DFT results

When the reaction C4H9S* → C4H8 + SH* at a full inhibitor layer of butanethiol (bound by BuSH + OH* → C4H9S* + H2O; 4.1 per nm²) on amorphous MoO3 with 4.1 OH per nm² (a model of molybdenum's native oxide) (1.46 nm² cell) is calculated with r2SCAN+rVV10 (remark: its electronic state is in doubt; may be too low, as electrons probably enter the slab's coarsely sampled conduction band; one patch of a glass that a learned potential made), the H–S separation at the saddle point for the bond that forms is 1.47 angstrom, the dTS(S–C) of the bond cleaved in the reaction is 1.85 angstrom, the dTS(C–H) of the bond cleaved in the reaction is 1.70 angstrom, the lower bound on the magnitude of the imaginary vibrational frequency at the transition state is 1036 1/cm and the zero-point energy change from the reactant state to the transition state is -0.19 eV. When the reaction C4H9S* + H* → BuSH at a full inhibitor layer of butanethiol (bound by BuSH + OH* → C4H9S* + H2O; 5.2 per nm²) on amorphous InGaZnO4 with 6.9 OH per nm² (1.16 nm² cell) is calculated with r2SCAN+rVV10 (remark: one patch of a glass that a learned potential made; the slab has a lower form), the H–S separation at the saddle point for the bond that forms is 1.48 angstrom, the dTS(O–H) of the bond cleaved in the reaction is 1.49 angstrom, the dTS(S–In) of the bond cleaved in the reaction is 2.76 angstrom, the lower bound on the magnitude of the imaginary vibrational frequency at the transition state is 474 1/cm and the zero-point energy change from the reactant state to the transition state is -0.13 eV. When the reaction C2H5S* + H2O → EtSH + OH* at a full inhibitor layer of ethanethiol (bound by EtSH → C2H5S* + ½ H2; 6.1 per nm²) on bare Cu(111) (1.48 nm² cell) is calculated with r2SCAN+rVV10, the H–S separation at the saddle point for the bond that forms is 1.46 angstrom, the dTS(O–H) of the bond cleaved in the reaction is 1.44 angstrom, the smallest of the 3 scissile sulfur–copper bond distances at the transition state is 2.39 angstrom, the longest sulfur–copper distance in the transition state among the 3 such bonds broken in the reaction is 3.44 angstrom, the lower bound on the magnitude of the imaginary vibrational frequency at the transition state is 201 1/cm and the ΔE_ZPE of the transition state with respect to the isolated reactants is -0.02 eV. When the reaction C4H9S* + H2O → BuSH + OH* at a full inhibitor layer of butanethiol (bound by BuSH → C4H9S* + ½ H2; 5.6 per nm²) on bare TiN(100) slab (surface cell area 1.78 nm²) is calculated with r2SCAN+rVV10, the H–S separation at the saddle point for the bond that forms is 1.51 angstrom, the dTS(O–H) of the bond cleaved in the reaction is 1.33 angstrom, the S-Ti interatomic distance at the TS geometry (shorter of two bonds broken in the reaction) is 2.63 angstrom, the sulfur–titanium distance in the transition state for the longer of the two such bonds broken in the reaction is 3.72 angstrom, the lower bound on the magnitude of the imaginary vibrational frequency at the transition state is 512 1/cm and the ΔE_ZPE of the transition state with respect to the isolated reactants is -0.04 eV. When the reaction CH3S* + H* → MeSH at a full inhibitor layer of methanethiol (bound by MeSH + OH* → CH3S* + H2O; 4.5 per nm²) on amorphous Al2O3 with 7.2 OH per nm² (1.11 nm² cell) is calculated with r2SCAN+rVV10 (remark: an unconfirmed saddle; one patch of a glass that a learned potential made; the slab has a lower form), the H–S separation at the saddle point for the bond that forms is 1.43 angstrom, the dTS(O–H) of the bond cleaved in the reaction is 1.70 angstrom, the dTS(S–Al) of the bond cleaved in the reaction is 2.39 angstrom and the lower bound on the magnitude of the imaginary vibrational frequency at the transition state is 91 1/cm. We ran r2SCAN+rVV10 on the reaction C4H9S* + H2O → BuSH + OH* at a full inhibitor layer of butanethiol (bound by BuSH + OH* → C4H9S* + H2O; 2.7 per nm²) on a-TiO2 (4.1 OH/nm²) (surface cell area 1.46 nm²) (remark: one patch of a glass that a learned potential made) and found that its H–S separation at the saddle point for the bond that forms is 1.55 angstrom, its O–Ti separation at the saddle point for the bond that forms is 1.98 angstrom, its dTS(O–H) of the bond cleaved in the reaction is 1.31 angstrom, its dTS(S–Ti) of the bond cleaved in the reaction is 2.68 angstrom, its lower bound on the magnitude of the imaginary vibrational frequency at the transition state is 832 1/cm and its ΔE_ZPE of the transition state with respect to the isolated reactants is -0.06 eV. We ran r2SCAN+rVV10 on the reaction C2H5S2* + H* → ethanedithiol at a full inhibitor layer of 1,2-ethanedithiol (bound by ethanedithiol + NH2* → C2H5S2* + NH3; 3.4 per nm²) on a-Si3N4 with 4.3 NH2/nm² and 4.3 NH/nm² (surface cell area 1.16 nm²) (remark: one patch of a glass that a learned potential made; the reference surface relaxed to a lower form; the slab has a lower form) and found that its H–S separation at the saddle point for the bond that forms is 1.45 angstrom, its dTS(N–H) of the bond cleaved in the reaction is 1.69 angstrom, its dTS(S–Si) of the bond cleaved in the reaction is 2.34 angstrom and its lower bound on the magnitude of the imaginary vibrational frequency at the transition state is 659 1/cm.